RPBE//r²SCAN+rVV10 predicts that the reaction Si-H* + AlMe2Cl → Si-AlMeCl* + CH4 (ligand exchange on a hydrogen-ended surface) on (2×1) dimer reconstruction of silicon (100) bearing one chemisorbed hydrogen atom on each dimer atom (lateral cell size 1.18 nm²) (remark: not checked against measurements) has a forward barrier from the adsorbed state of 1.16 eV, a barrier height measured from the separated reactants of 1.35 eV, a reverse barrier from the adsorbed products of 1.49 eV and an overall E_a (max. rise from any state to a later state, incl. desorption) of 1.35 eV.

rev-vdW-DF2//r²SCAN+rVV10 gives the etch step (*O)2(*S)SiF + HF(g) + HF(g) → (*O)2SiF2 + *SH + HF(g) (HF breaking the Si-S back bond, with a second HF as the proton's relay; S in place of one of the site's O neighbours) on (101)-oriented α-cristobalite SiO2 with 4.9 single surface silanol groups per square nanometer (1.63 nm² slab model) (remark: r2SCAN+rVV10 missed its lab check on barriers) a forward barrier from the adsorbed state of 1.26 eV, an energy of the transition state with respect to the infinitely separated reactants of 0.21 eV and a reverse barrier from the adsorbed products of 0.42 eV.

rev-vdW-DF2//r²SCAN+rVV10 gives the reaction SiHCl3(g) → SiHCl2* + Cl* (dissociative adsorption; SiHCl2 goes to the Ge atom and Cl to the Si atom) at the two atoms of one dimer (bare Ge and bare Si) on Ge(001)-(2×1):H surface, apart from the reacting sites (lateral cell area of 2.56 nm²) (remark: r2SCAN+rVV10 missed its lab check on barriers) an E_a (relative to the adsorbed state) of 0.34 eV, an E_TS − E(separated reactants) of -0.05 eV, a barrier for the reverse reaction of 1.76 eV and an energetic span of the reaction path (largest rise from any state to a later one) of 0.34 eV.

ωB97M-V//r²SCAN+rVV10 with a CCSD(T) cluster correction predicts that the reaction N-Zr(C5H5)(NMe2)2* + NH3 → N-Zr(C5H5)(NH2)(NMe2)* + HNMe2 (co-reactant's ligand exchange; following N-H* + ZrCp(NMe2)3 → N-Zr(C5H5)(NMe2)2* + HNMe2; the grafted Zr is bonded to one NH of the surface) on β-Si3N4(0001) terminated with 6.0 NH2 and 6.0 NH groups per nm² (lateral cell area of 1.50 nm²) (remark: r2SCAN+rVV10 missed its lab check on barriers) has an E_a (relative to the adsorbed state) of 0.83 eV, an E_TS − E(separated reactants) of 0.47 eV, a reverse barrier from the adsorbed products of 0.46 eV and an effective energy barrier including the desorption step (largest climb from any state to any later state) of 0.83 eV.

RPBE//r²SCAN+rVV10 predicts that the reaction Hf(NMe2)4 → Hf(NMe2)3* + NMe2* (dissociative adsorption) on bare GaAs(110) (1.35 nm² cell) (remark: r2SCAN+rVV10 missed its lab check on barriers; the saddle may be that of another motion) has an E_a (relative to the adsorbed state) of 0.18 eV, an E_TS − E(separated reactants) of 1.05 eV, a barrier for the reverse reaction of 0.11 eV and an energetic span of the reaction path (largest rise from any state to a later one) of 1.05 eV.

RPBE//r²SCAN+rVV10 predicts that the reaction Cl* + H* → HCl(g) (recombinative desorption) at neighbouring atoms of two dimers in one row (Si-Cl and Si-H) on otherwise clean Si0.25Ge0.75(001)-(2×1) coherently strained to Si (−3.0% strain) (lateral cell area of 2.36 nm²) (remark: r2SCAN+rVV10 missed its lab check on barriers; a state with two lone dangling bonds may have a lower, spin-polarized form; one random arrangement of the alloy; the saddle may be that of another motion) has an activation energy of 2.06 eV, a reverse barrier from the adsorbed products of 0.03 eV and an effective energy barrier including the desorption step (largest climb from any state to any later state) of 2.06 eV.

ωB97M-V//r²SCAN+rVV10 predicts that the reaction HfCp2Me2 → Hf(C5H5)2Me* + Me* (HfCp2Me2 = bis(cyclopentadienyl)dimethylhafnium) on a-HfO2 (6.7 OH/nm²) (slab cell with a surface area of 1.19 nm²) (remark: r2SCAN+rVV10 missed its lab check on barriers; a lower path may exist; one patch of a glass that a learned potential made) has an activation energy E_a referenced to the adsorbed state of 1.31 eV and an energy of the transition state with respect to the separated reactants of 0.00 eV.

rev-vdW-DF2//r²SCAN+rVV10 gives the reaction MoCl5 → MoCl4* + Cl* at a full inhibitor layer of acetylacetone (enol) (bound by Hacac → C5H7O2* + ½ H2; 3.4 per nm²) on clean (100)-oriented TiN surface (slab cell with a surface area of 1.78 nm²) (remark: not checked against measurements; the adsorbed precursor is ionized, so this holds only at about one per cell) an activation energy E_a referenced to the adsorbed state of 1.47 eV.